r²SCAN+SOC run on ThPoS (Pnma) finished: r2SCAN gap with the coupling = 0.00 eV
r²SCAN+rVV10 run on ordered FeSe0.5S0.5 (P4mm) finished: calculated band gap = 0.60 eV